Relaxed structures from a DFT study of TaF5 adsorbed on Al-terminated Al3Ta(110) precovered with 17.2 Al per nm²

They can include metastable forms and reference structures, such as a clean host or a free molecule. Learned potentials proposed many of the starting structures, and made any amorphous part.

A slab (Al90F5Ta19), relaxed in rev-vdW-DF2 with the first 48 atoms held:
114
Lattice="10.8783 0 0 -2.7196 12.8247 0 0 0 27.5" pbc="T T F"
Al 1.36 2.138 6
Al 4.079 2.138 6
Al 6.799 2.138 6
Al 9.518 2.138 6
Al -1.36 6.412 6
Al 1.36 6.412 6
Al 4.079 6.412 6
Al 6.799 6.412 6
Al -1.36 10.687 6
Al 1.36 10.687 6
Al 4.079 10.687 6
Al 6.799 10.687 6
Al 0 0 7.36
Ta 2.72 0 7.36
Al 5.439 0 7.36
Ta 8.159 0 7.36
Ta 0 4.275 7.36
Al 2.72 4.275 7.36
Ta 5.439 4.275 7.36
Al 8.159 4.275 7.36
Al 0 8.55 7.36
Ta 2.72 8.55 7.36
Al 5.439 8.55 7.36
Ta 8.159 8.55 7.36
Al 1.36 2.138 8.72
Al 4.079 2.138 8.72
Al 6.799 2.138 8.72
Al 9.518 2.138 8.72
Al -1.36 6.412 8.72
Al 1.36 6.412 8.72
Al 4.079 6.412 8.72
Al 6.799 6.412 8.72
Al -1.36 10.687 8.72
Al 1.36 10.687 8.72
Al 4.079 10.687 8.72
Al 6.799 10.687 8.72
Ta 0 0 10.079
Al 2.72 0 10.079
Ta 5.439 0 10.079
Al 8.159 0 10.079
Al 0 4.275 10.079
Ta 2.72 4.275 10.079
Al 5.439 4.275 10.079
Ta 8.159 4.275 10.079
Ta 0 8.55 10.079
Al 2.72 8.55 10.079
Ta 5.439 8.55 10.079
Al 8.159 8.55 10.079
Al 1.357 2.139 11.447
Al 4.077 2.141 11.436
Al 6.802 2.14 11.436
Al 9.518 2.138 11.448
Al -1.36 6.412 11.448
Al 1.356 6.412 11.44
Al 4.079 6.412 11.433
Al 6.803 6.413 11.441
Al -1.36 10.687 11.448
Al 1.356 10.685 11.435
Al 4.081 10.684 11.436
Al 6.801 10.686 11.447
Ta 2.716 0.004 12.731
Ta 5.441 4.279 12.724
Ta 2.718 8.545 12.723
Ta 5.441 12.821 12.731
Ta -0.001 4.271 12.762
Ta 8.16 8.554 12.763
Al -0.001 0 12.908
Al 5.439 -0.001 12.925
Al 5.438 8.541 12.95
Al 2.721 4.283 12.951
Al 8.157 4.29 12.961
Al 0.001 8.534 12.958
Al 1.359 10.663 14.15
Al 1.356 2.111 14.182
Al 9.523 2.108 14.184
Al 4.079 2.158 14.156
Al 6.799 2.16 14.15
Al -1.36 6.412 14.192
Al 1.351 6.398 14.174
Al 4.079 6.412 14.153
Al 6.807 6.427 14.175
Al -1.365 10.716 14.183
Al 4.079 10.665 14.156
Al 6.802 10.713 14.182
Al 5.452 4.302 15.528
Al 2.706 8.522 15.526
Al 8.114 0.016 15.558
Al -0.005 4.2 15.635
Al 8.164 8.626 15.636
Al 0.045 12.805 15.558
Al 2.72 12.823 15.795
Al 8.158 12.819 15.833
Al 5.436 8.622 15.945
Al 2.721 4.2 15.953
Al 8.165 4.261 15.993
Al -0.005 8.562 15.986
Al 6.77 2.143 16.94
Al 1.388 10.678 16.939
Al 4.126 2.115 16.952
Al -1.36 6.413 17.002
Al 1.37 6.373 16.991
Al 4.079 6.413 16.99
Al 6.79 6.454 16.993
Al 4.034 10.705 16.95
Al 1.421 2.018 17.061
Al 9.466 2.042 17.058
Al -1.304 10.777 17.059
Al 6.736 10.801 17.061
Ta 8.158 12.822 18.669
F 1.47 1.403 18.885
F 9.414 1.412 18.879
F -1.263 11.398 18.88
F 6.693 11.408 18.884
F 8.156 12.819 20.575

A slab (Al90F5Ta19), relaxed in rev-vdW-DF2 with the first 48 atoms held:
114
Lattice="10.8783 0 0 -2.7196 12.8247 0 0 0 27.5" pbc="T T F"
Al 1.36 2.138 6
Al 4.079 2.138 6
Al 6.799 2.138 6
Al 9.518 2.138 6
Al -1.36 6.412 6
Al 1.36 6.412 6
Al 4.079 6.412 6
Al 6.799 6.412 6
Al -1.36 10.687 6
Al 1.36 10.687 6
Al 4.079 10.687 6
Al 6.799 10.687 6
Al 0 0 7.36
Ta 2.72 0 7.36
Al 5.439 0 7.36
Ta 8.159 0 7.36
Ta 0 4.275 7.36
Al 2.72 4.275 7.36
Ta 5.439 4.275 7.36
Al 8.159 4.275 7.36
Al 0 8.55 7.36
Ta 2.72 8.55 7.36
Al 5.439 8.55 7.36
Ta 8.159 8.55 7.36
Al 1.36 2.138 8.72
Al 4.079 2.138 8.72
Al 6.799 2.138 8.72
Al 9.518 2.138 8.72
Al -1.36 6.412 8.72
Al 1.36 6.412 8.72
Al 4.079 6.412 8.72
Al 6.799 6.412 8.72
Al -1.36 10.687 8.72
Al 1.36 10.687 8.72
Al 4.079 10.687 8.72
Al 6.799 10.687 8.72
Ta 0 0 10.079
Al 2.72 0 10.079
Ta 5.439 0 10.079
Al 8.159 0 10.079
Al 0 4.275 10.079
Ta 2.72 4.275 10.079
Al 5.439 4.275 10.079
Ta 8.159 4.275 10.079
Ta 0 8.55 10.079
Al 2.72 8.55 10.079
Ta 5.439 8.55 10.079
Al 8.159 8.55 10.079
Al 1.358 2.137 11.438
Al 4.083 2.135 11.439
Al 6.799 2.135 11.443
Al 9.518 2.138 11.434
Al 1.357 6.417 11.435
Al 4.084 6.417 11.437
Al 6.799 6.412 11.448
Al 9.516 6.412 11.446
Al -1.364 10.689 11.445
Al 1.361 10.692 11.433
Al 4.08 10.69 11.438
Al 6.8 10.689 11.449
Ta 2.72 0.004 12.732
Ta -0.002 4.279 12.721
Ta 5.445 4.273 12.735
Ta 2.718 8.559 12.721
Ta 8.154 0.008 12.756
Ta 8.155 8.545 12.777
Al 2.723 4.286 12.929
Al 8.161 4.28 12.925
Al 0.001 8.572 12.935
Al -0.001 0.001 12.954
Al 5.436 0.007 12.961
Al 5.434 8.575 12.952
Al 1.357 2.144 14.158
Al 4.079 2.136 14.17
Al 6.797 2.171 14.178
Al 9.51 2.18 14.151
Al 1.351 6.448 14.154
Al 6.795 6.397 14.18
Al 9.512 6.404 14.174
Al 4.071 6.451 14.153
Al -1.37 10.691 14.187
Al 1.357 10.711 14.154
Al 4.078 10.711 14.168
Al 6.796 10.696 14.196
Al 2.704 0.021 15.542
Al -0.027 4.309 15.549
Al 2.706 8.61 15.526
Al 8.128 0.081 15.606
Al 5.367 4.344 15.551
Al 8.125 8.511 15.658
Al 2.651 4.349 15.807
Al 10.853 0.041 15.931
Al 8.154 4.509 15.925
Al -0.007 8.6 15.863
Al 5.401 8.619 15.945
Al 5.423 0.186 16.041
Al 9.474 2.254 16.909
Al 1.347 6.485 16.947
Al 3.993 6.496 16.937
Al 1.306 2.197 16.973
Al 3.974 2.254 16.983
Al -1.37 10.718 17.002
Al 6.786 10.737 17.009
Al 1.352 10.759 16.989
Al 4.046 10.788 16.991
Al 6.725 2.394 17.109
Al 6.641 6.43 17.076
Al -1.303 6.509 17.101
Ta 8.341 4.389 18.808
F 6.776 5.836 18.797
F 6.788 3.034 18.889
F 9.376 6.201 18.936
F 10.032 3.691 19.268
F 7.906 4.518 20.65

A slab (Al90F5Ta19), relaxed in rev-vdW-DF2 with the first 48 atoms held:
114
Lattice="10.8783 0 0 -2.7196 12.8247 0 0 0 27.5" pbc="T T F"
Al 1.36 2.138 6
Al 4.079 2.138 6
Al 6.799 2.138 6
Al 9.518 2.138 6
Al -1.36 6.412 6
Al 1.36 6.412 6
Al 4.079 6.412 6
Al 6.799 6.412 6
Al -1.36 10.687 6
Al 1.36 10.687 6
Al 4.079 10.687 6
Al 6.799 10.687 6
Al 0 0 7.36
Ta 2.72 0 7.36
Al 5.439 0 7.36
Ta 8.159 0 7.36
Ta 0 4.275 7.36
Al 2.72 4.275 7.36
Ta 5.439 4.275 7.36
Al 8.159 4.275 7.36
Al 0 8.55 7.36
Ta 2.72 8.55 7.36
Al 5.439 8.55 7.36
Ta 8.159 8.55 7.36
Al 1.36 2.138 8.72
Al 4.079 2.138 8.72
Al 6.799 2.138 8.72
Al 9.518 2.138 8.72
Al -1.36 6.412 8.72
Al 1.36 6.412 8.72
Al 4.079 6.412 8.72
Al 6.799 6.412 8.72
Al -1.36 10.687 8.72
Al 1.36 10.687 8.72
Al 4.079 10.687 8.72
Al 6.799 10.687 8.72
Ta 0 0 10.079
Al 2.72 0 10.079
Ta 5.439 0 10.079
Al 8.159 0 10.079
Al 0 4.275 10.079
Ta 2.72 4.275 10.079
Al 5.439 4.275 10.079
Ta 8.159 4.275 10.079
Ta 0 8.55 10.079
Al 2.72 8.55 10.079
Ta 5.439 8.55 10.079
Al 8.159 8.55 10.079
Al 1.357 2.136 11.448
Al 4.077 2.134 11.44
Al 6.8 2.135 11.435
Al 9.523 2.136 11.443
Al -1.358 6.412 11.448
Al 1.359 6.414 11.447
Al 4.076 6.408 11.435
Al 6.803 6.407 11.437
Al -1.361 10.689 11.444
Al 1.357 10.687 11.432
Al 4.079 10.689 11.439
Al 6.804 10.69 11.44
Ta 8.164 -0.001 12.734
Ta 5.437 4.264 12.721
Ta 8.165 8.548 12.737
Ta 2.719 8.552 12.72
Ta -0.002 4.281 12.776
Ta -0.009 12.815 12.758
Al 2.721 4.25 12.94
Al 8.156 4.255 12.946
Al 0.003 8.546 12.924
Al 5.444 8.541 12.929
Al 2.719 12.816 12.945
Al 10.876 0.003 12.972
Al 4.071 6.379 14.148
Al 1.355 10.645 14.149
Al 1.354 2.127 14.192
Al 4.07 2.11 14.172
Al 6.795 2.123 14.159
Al 9.523 2.137 14.18
Al 1.353 6.421 14.176
Al 6.792 6.375 14.157
Al 9.514 6.425 14.181
Al -1.361 10.65 14.179
Al 4.079 10.682 14.164
Al 6.799 10.694 14.168
Al 5.408 4.231 15.526
Al 2.697 8.492 15.547
Al 5.455 12.813 15.544
Al 8.094 8.507 15.554
Al -0.042 12.737 15.608
Al -0.027 4.303 15.659
Al 5.375 8.491 15.802
Al 2.708 4.193 15.881
Al 8.117 4.258 15.916
Al -0.001 8.3 15.924
Al 2.705 12.741 15.898
Al 8.153 12.692 16.136
Al 4.059 6.331 16.934
Al 6.701 6.36 16.946
Al 1.32 10.548 16.909
Al 1.344 2.081 17
Al 4.078 2.061 16.994
Al 6.778 2.085 16.998
Al 9.503 2.115 16.997
Al 4.038 10.613 16.984
Al 6.71 10.591 16.981
Al 1.415 6.295 17.101
Al 9.354 6.415 17.086
Al -1.426 10.444 17.105
F -1.385 6.998 18.809
Ta 0.196 8.429 18.805
F 1.21 6.601 18.934
F -1.358 9.788 18.875
F 1.901 9.099 19.254
F -0.232 8.322 20.649

A slab (Al90F5Ta19), relaxed in rev-vdW-DF2 with the first 48 atoms held:
114
Lattice="10.8783 0 0 -2.7196 12.8247 0 0 0 27.5" pbc="T T F"
Al 1.36 2.138 6
Al 4.079 2.138 6
Al 6.799 2.138 6
Al 9.518 2.138 6
Al -1.36 6.412 6
Al 1.36 6.412 6
Al 4.079 6.412 6
Al 6.799 6.412 6
Al -1.36 10.687 6
Al 1.36 10.687 6
Al 4.079 10.687 6
Al 6.799 10.687 6
Al 0 0 7.36
Ta 2.72 0 7.36
Al 5.439 0 7.36
Ta 8.159 0 7.36
Ta 0 4.275 7.36
Al 2.72 4.275 7.36
Ta 5.439 4.275 7.36
Al 8.159 4.275 7.36
Al 0 8.55 7.36
Ta 2.72 8.55 7.36
Al 5.439 8.55 7.36
Ta 8.159 8.55 7.36
Al 1.36 2.138 8.72
Al 4.079 2.138 8.72
Al 6.799 2.138 8.72
Al 9.518 2.138 8.72
Al -1.36 6.412 8.72
Al 1.36 6.412 8.72
Al 4.079 6.412 8.72
Al 6.799 6.412 8.72
Al -1.36 10.687 8.72
Al 1.36 10.687 8.72
Al 4.079 10.687 8.72
Al 6.799 10.687 8.72
Ta 0 0 10.079
Al 2.72 0 10.079
Ta 5.439 0 10.079
Al 8.159 0 10.079
Al 0 4.275 10.079
Ta 2.72 4.275 10.079
Al 5.439 4.275 10.079
Ta 8.159 4.275 10.079
Ta 0 8.55 10.079
Al 2.72 8.55 10.079
Ta 5.439 8.55 10.079
Al 8.159 8.55 10.079
Al 1.364 2.142 11.43
Al 4.074 2.143 11.44
Al 6.8 2.14 11.432
Al 9.515 2.141 11.431
Al -1.356 6.41 11.446
Al 1.361 6.413 11.45
Al 4.082 6.417 11.433
Al 6.798 6.413 11.431
Al -1.359 10.684 11.441
Al 1.361 10.688 11.444
Al 4.083 10.685 11.442
Al 6.795 10.68 11.449
Ta 2.714 0.004 12.742
Ta 8.158 0.002 12.736
Ta 5.438 4.281 12.722
Ta 8.156 8.543 12.733
Ta 2.73 8.556 12.745
Ta 0.007 4.263 12.782
Al 5.438 0.011 12.919
Al 2.727 4.306 12.946
Al 8.154 4.292 12.945
Al 8.156 12.822 12.885
Al 0.004 8.545 12.958
Al 5.441 8.548 12.969
Al 1.371 2.147 14.121
Al 9.51 2.131 14.138
Al 6.784 2.167 14.137
Al 4.071 2.179 14.174
Al -1.345 6.408 14.191
Al 1.367 6.421 14.201
Al 4.083 6.429 14.155
Al 6.8 6.418 14.153
Al -1.361 10.691 14.175
Al 1.36 10.697 14.173
Al 4.09 10.7 14.177
Al 6.794 10.677 14.198
Al 8.09 0.07 15.531
Al 5.455 4.343 15.537
Al 8.159 8.549 15.534
Al -0.003 0.025 15.646
Al 2.704 0.028 15.577
Al 2.812 8.606 15.563
Al 0.04 4.226 15.66
Al 5.376 0.11 15.772
Al 8.168 4.361 15.886
Al 0.026 8.605 15.908
Al 2.761 4.343 15.952
Al 5.547 8.921 16.262
Al 9.451 2.117 16.902
Al 6.777 2.215 16.931
Al 1.466 2.131 17.029
Al 4.115 2.225 16.976
Al -1.323 6.455 17.02
Al 1.402 6.484 17.012
Al 4.145 6.549 16.965
Al 6.816 6.532 16.986
Al -1.451 10.739 16.971
Al 1.291 10.783 16.997
Al 3.958 10.898 17.019
Al 6.762 11.213 17.321
F 1.117 1.704 18.762
F 6.679 12.301 18.831
Ta 10.023 1.358 19.566
F -0.638 3.129 20.086
F 8.308 1.338 20.293
F 0.245 0.221 20.574

A slab (Al90F5Ta19), relaxed in rev-vdW-DF2 with the first 48 atoms held:
114
Lattice="10.8783 0 0 -2.7196 12.8247 0 0 0 27.5" pbc="T T F"
Al 1.36 2.138 6
Al 4.079 2.138 6
Al 6.799 2.138 6
Al 9.518 2.138 6
Al -1.36 6.412 6
Al 1.36 6.412 6
Al 4.079 6.412 6
Al 6.799 6.412 6
Al -1.36 10.687 6
Al 1.36 10.687 6
Al 4.079 10.687 6
Al 6.799 10.687 6
Al 0 0 7.36
Ta 2.72 0 7.36
Al 5.439 0 7.36
Ta 8.159 0 7.36
Ta 0 4.275 7.36
Al 2.72 4.275 7.36
Ta 5.439 4.275 7.36
Al 8.159 4.275 7.36
Al 0 8.55 7.36
Ta 2.72 8.55 7.36
Al 5.439 8.55 7.36
Ta 8.159 8.55 7.36
Al 1.36 2.138 8.72
Al 4.079 2.138 8.72
Al 6.799 2.138 8.72
Al 9.518 2.138 8.72
Al -1.36 6.412 8.72
Al 1.36 6.412 8.72
Al 4.079 6.412 8.72
Al 6.799 6.412 8.72
Al -1.36 10.687 8.72
Al 1.36 10.687 8.72
Al 4.079 10.687 8.72
Al 6.799 10.687 8.72
Ta 0 0 10.079
Al 2.72 0 10.079
Ta 5.439 0 10.079
Al 8.159 0 10.079
Al 0 4.275 10.079
Ta 2.72 4.275 10.079
Al 5.439 4.275 10.079
Ta 8.159 4.275 10.079
Ta 0 8.55 10.079
Al 2.72 8.55 10.079
Ta 5.439 8.55 10.079
Al 8.159 8.55 10.079
Al 1.361 2.134 11.444
Al 4.08 2.136 11.443
Al 6.798 2.138 11.436
Al 9.519 2.138 11.437
Al -1.36 6.409 11.439
Al 1.36 6.409 11.444
Al 4.078 6.412 11.442
Al 6.799 6.411 11.441
Al -1.36 10.686 11.43
Al 1.363 10.688 11.436
Al 4.076 10.69 11.441
Al 6.797 10.687 11.433
Ta 8.157 0.003 12.72
Ta 0.002 4.269 12.735
Ta 5.439 4.274 12.734
Ta 2.714 8.548 12.749
Ta 8.157 8.548 12.736
Ta 0.007 12.813 12.757
Al 5.446 0.007 12.948
Al 8.158 4.265 12.942
Al -0.003 8.539 12.926
Al 5.435 8.546 12.937
Al 8.156 12.822 12.936
Al 2.723 4.261 12.951
Al -1.36 10.672 14.141
Al 1.371 10.688 14.141
Al 6.794 10.684 14.14
Al 1.365 2.124 14.185
Al 4.084 2.122 14.18
Al 6.8 2.129 14.163
Al 9.519 2.133 14.166
Al 1.367 6.394 14.18
Al 4.084 6.398 14.171
Al 6.801 6.4 14.172
Al 9.517 6.395 14.171
Al 4.078 10.7 14.173
Al 5.443 12.812 15.532
Al 5.442 4.244 15.559
Al 0.005 4.262 15.558
Al 2.758 8.515 15.585
Al 8.162 8.537 15.556
Al 0.034 12.771 15.605
Al 0.006 0.004 15.83
Al 0.022 8.491 15.785
Al 2.725 4.229 15.904
Al 8.166 4.258 15.882
Al 5.465 8.491 15.854
Al 2.744 12.732 15.962
Al -1.38 10.648 16.894
Al 6.807 10.666 16.933
Al 1.368 2.097 17.017
Al 4.096 2.09 17.001
Al 6.806 2.101 16.985
Al 9.524 2.116 16.994
Al -1.35 6.408 17.006
Al 1.367 6.38 17.001
Al 4.087 6.371 16.998
Al 6.815 6.378 17.003
Al 4.157 10.648 16.974
Al 1.452 10.582 17.076
F 1.222 10.346 18.852
F -1.006 8.689 19.463
F -0.537 12.41 19.455
Ta -0.751 10.547 19.724
F 8.409 10.768 20.405
F 0.383 10.393 21.211
